Simulation summary

Compound & Symmetry & System & Theory & Remark & Result & measured \\
\hline
Cs$_2$Pb$_2$ICl$_3$Br$_2$ & Fmmm, No. 69 & - & SevenNet-0 (machine-learned potential) & - & heat of formation -1.46 eV per atom & - \\
Cd4ZnTe5 & Cm & neutral Te vacancy (site 2 of 5), 30-atom cell, from the pure elements & LDA & doubtful: it includes the strain energy of another functional's geometry & E$_f$ 3.17 eV & - \\
Hf1 Nb1 O8 V1 Zr1 & I$\bar{4}$ & - & r²SCAN & - & net spin moment 0.17 μB/atom & - \\
Cd$_3$S$_2$Te & P3m1, No. 156 & biaxially strained by -3% in the ordered crystal's own (0001) plane & PBEsol0 & - & calculated widest gap in the density of states around E$_F$ 1.171 eV; calculated energy of the lowest unoccupied state relative to the highest occupied state 1.171 eV & - \\
Li2TaNbO6 & R3 & neutral Li-on-Nb antisite, 40-atom cell & LDA & - & avg. 1NN radial relaxation around the defect (+ outward, − inward) 0.088 angstrom; largest atomic shift in the host crystal 0.211 angstrom & - \\
GeSi$_2$N$_4$ & Cc, No. 9 & point defect $\mathrm{Ce_{Si}}$ (site 2 of 2), substituted fraction x = 1/8 & HSEsol & - & calculated widest gap in the density of states around E$_F$ 2.637 eV; calculated energy of the lowest unoccupied state relative to the highest occupied state 2.637 eV & - \\
TaNbTe$_5$Se$_3$ & P1, No. 1 & - & PBEsol & - & avg. distance from Se to its 5 NNs 2.875 angstrom & - \\
tetragonal SnO & - & two-dimensional crystal, 4L & BLYP & - & electron affinity χ 3.55 eV & SnO (P4/nmm): electron affinity 3.8 eV (printed film about 4 nm thick, UPS) \\
tetragonal PdO & P4$_2$/mmc, No. 131 & point defect $\mathrm{O_{i}}^{0}$, 32-site supercell & PBE & - & largest atomic shift in the host crystal 0.262 angstrom & - \\
TiPtSe$_2$Te$_2$ & Pm, No. 6 & two-dimensional crystal, 2L & rev-vdW-DF2 & - & calculated VBM–CBM gap 0.00 eV & - \\
In$_2$Si$_2$O$_7$(110) slab & C2/m, No. 12 & 5.2 Å slab & PBEsol & - & ionization energy 7.30 eV & - \\
GaAl$_2$AsP$_2$ & Imm2, No. 44 & - & HSE06@PBE & - & calculated VBM–CBM gap 2.15 eV & - \\